Computed values

With LAK with a full core hole on r2SCAN geometries, we obtain for an O atom (neighbours Ga at 1.81 Å (which has 4 O), Zn at 2.01 Å (4 O), In at 2.13 Å (5 O); 2.88 Å from the defect) at an O vacancy (charge 0; the missing O was bonded to 1 In and 2 Ga; nearest metals Ga at 1.5 Å, Ga at 1.7 Å, In at 2.4 Å, In at 3.2 Å and Ga at 3.6 Å) in a-InGaZnO4 cooled at a rate of 3 × 10¹² K/s (remark: such values missed their lab check; a learned potential made the glass) an E_onset(with defect) − E_onset(without defect) for the same atom's O K-edge absorption of -0.21 eV and an E_centroid(with defect) − E_centroid(without defect) for the same atom's O K-edge absorption of 0.01 eV.